| Formula | Symmetry | Case | Theory | WF [eV] |
|---|---|---|---|---|
| NbPd8 intermetallic | I4/mmm, #139 | (100) surface, 16.5 Å film | r2SCAN | 4.70 |
| BaYBi intermetallic | I4/mmm, #139 | (100) surface, 9.8 Å film | GAM | 2.89 |